Calculated properties

r²SCAN predicts that N_i at the 30° Si-core Shockley partial in the basal plane of silicon carbide (SiC) (P63mc) (4H polytype, Burgers vector 1/3⟨1-100⟩, line along ⟨11-20⟩, glide plane (0001), core structure: glide set, with its core atoms paired along the line, one defect per 12.3 Å of line) has a distance from N to its nearest atom (in the bulk, charge 0) of 1.38 Å, a Löwdin charge of N (in the bulk, charge 0) of -0.73 e, a Hirshfeld moment of N (in the bulk, charge 0) of 0.10 μB and a relaxation volume (in the bulk, charge 0) of 11.5 Å³.